First-principles data

fcc Cu Σ11 (113)[1-10] symmetric tilt GB with Mo at the boundary, taking the place of copper atoms, 3.14 solute atoms per square nanometre
functional: DFT-r2SCAN
nearest-neighbour Mo–Cu spacing (minimum): 2.56 Å
QTAIM (Bader) atomic charge of the Mo solute: 0.58 e
expansion normal to the boundary relative to the clean boundary: 0.09 Å